SnPbSeTe (P6_3mc, No. 186) | vdW-DF (remark: doubtful: it includes the strain energy of another functional's geometry) | formation energy -0.28 eV/atom
Mn3Co5 (Pmm2, No. 25) | PET-OMat-S (machine-learned potential) | G_VRH 115.1 GPa | E_VRH 241.7 GPa | ν_VRH 0.050 | polycrystalline P-wave velocity 5.226 km s⁻¹ | transverse acoustic velocity vT in polycrystalline form 3.596 km s⁻¹ | Debye temperature from elastic wave velocities 528.6 K
NiCrW (Imma, No. 74), +2% biaxial (010) strain at constant perpendicular cell length | DFT-r2SCAN | DOS near EF (about ±0.2 eV) 1.153 states/eV per atom | average in-plane stress (tensile positive) 11.81 GPa
Fe2Eu3O5 (C2/m, No. 12) | PBE+U | cell volume per atom 14.9 Å3/atom
Sn2GeSi (I-42d, No. 122) | DFT-PBEsol | formation energy 0.08 eV/atom
C4H6N2O4 (P-1, No. 2) | PBE0 | calculated bandgap energy 5.48 eV
C34H30N4S2 (P-1, No. 2), at 4 gigapascals | r²SCAN+D3(BJ) | d_max from H to its first coordination shell 1.093 Å | relative volume change -17.30 %
Li2GeTe3 (Cc, No. 9) | DFT-HSE06 (remark: doubtful: it includes the strain energy of another functional's geometry) | energy relative to the Imm2 ordering 15.00 meV per atom
L12 Co3Al | PBEsol+DMFT | largest paramagnetic-state d-shell local moment at long times 0.560 μ_B | instantaneous d-shell moment (maximum over sites) 1.504 μ_B | mass enhancement factor 1.972
Mn2CaO5 (Pmmn, No. 59), uniaxial strain ε = +3% along [001] | PBEsol+DMFT | largest paramagnetic-state d-shell local moment at long times 2.881 μ_B | instantaneous d-shell moment (maximum over sites) 3.094 μ_B
SnPbGe4Si10 (Amm2), -0.75% biaxial strain in the (010) plane | DFT-HSE06 | calculated minimum direct band gap 0.926 eV
ZrHfCN (P4mm, No. 99) | OFR2 | R(589 nm) 34.60 % | index of refraction at 589 nm 1.638 | extinction coefficient at 589 nm 1.749 | index of refraction at 193 nm 2.242 | extinction coefficient at 193 nm 1.862